First-principles data

At the PBEsol ΔSCF on HSE06 geometries level, a Si atom (bonded to 2 O at 1.62 to 1.66 Å and 2 Si at 2.37 to 2.42 Å; 3.8 Å from the defect's centre; 2.1 Å into the Si from the interface) at a Si vacancy (charge -1; spin moment 1 μB; 2.1 Å into the Si from the interface) in a stack of SiO2 on Si(001) under 1.5% biaxial tension (remark: atoms' shifts narrowly missed their lab check; one small model of the interface; atoms move off their sites; the frozen core made Si's shifts 12% too large in test molecules) shows an initial-state Si 2p binding energy shift relative to the same atom in the defect-free structure of 0.18 eV and a final-state (screening) contribution to the Si 2p binding energy shift relative to the same atom in the defect-free structure of 0.29 eV. At the r2SCAN ΔSCF level, the Si-Si pair (Si_Al–Si_Al) in zinc-blende AlAs (charge 0, atom: Si with 3 As at 2.40 Å and 3 Al at 2.94 to 2.96 Å, part of the defect) (remark: such values missed their lab check; one k-point can split like atoms by about 0.3 eV; the frozen core may make Si's shifts 10 to 20% too large) shows an initial-state component of the Si 2p XPS chemical shift, referenced to silicon substituting for aluminum in the +1 charge state of -1.61 eV. At the PBEsol ΔSCF on HSE06 geometries level, a Si atom (bonded to 4 Si at 2.41 to 2.54 Å; 0.8 Å from the defect's centre; 4.0 Å into the Si from the interface) at a Si vacancy (charge -1; spin moment 1 μB; 4.6 Å into the Si from the interface) in a stack of HfO2 on (001) silicon (remark: atoms' shifts narrowly missed their lab check; one small model of the interface; atoms move off their sites; the frozen core made Si's shifts 12% too large in test molecules) shows an initial-state Si 2p binding energy shift relative to the same atom in the defect-free structure of 0.61 eV and a final-state (screening) contribution to the Si 2p binding energy shift relative to the same atom in the defect-free structure of -0.24 eV. According to PBEsol ΔSCF on HSE06 geometries, a Si atom (bonded to 2 Si at 2.37 to 2.50 Å and 1 Ge at 2.42 Å; 2.0 Å from the defect's centre; 2.1 Å into the Si0.5Ge0.5 from the interface) at a Ge vacancy (charge -1; spin moment 1 μB; 3.5 Å into the Si0.5Ge0.5 from the interface) in a stack of fully strained Si0.5Ge0.5 epilayer on (001)-oriented silicon (remark: atoms' shifts narrowly missed their lab check; one small model of the interface; the frozen core made Si's shifts 12% too large in test molecules) has an initial-state Si 2p binding energy shift relative to the same atom in the defect-free structure of 0.19 eV.